Calculations on holes in Ca3Ga3SbSi2O14 (P321) with r²SCAN + SOC (remark: The holes are so heavy that they may hop rather than move in bands, which the calculation assumes) yield an absolute Seebeck coefficient S(T = 300 K) at doping level N = 1e+18 cm⁻³ of 802 μV K⁻¹, an absolute Seebeck coefficient S(T = 300 K) at doping level N = 1e+19 cm⁻³ of 603 μV K⁻¹, an absolute Seebeck coefficient S(T = 300 K) at doping level N = 1e+20 cm⁻³ of 405 μV K⁻¹ and an absolute Seebeck coefficient S(T = 300 K) at doping level N = 1e+21 cm⁻³ of 206 μV K⁻¹.